Simulation summary

crystal  space group  system  method  calculated band gap [eV]
orthorhombic RuCu5  Cmmm  -  DFT (LDA)  0.00
orthorhombic ordered TlI0.5Cl0.5  Amm2  (001) plane strained biaxially by +0.5%  rVV10  1.44
orthorhombic Ba2Ag2Al  Immm  in the Sr2Ag2Al lattice  r2SCAN+SOC  0.00
monoclinic AsSI  P21/m  -  DD-RSH-CAM  2.07